Computed values

TaW2C3 in P-6m2, (11-20) surface, 7.3 Å film; PBEsol; E_surf 3.74 J/m²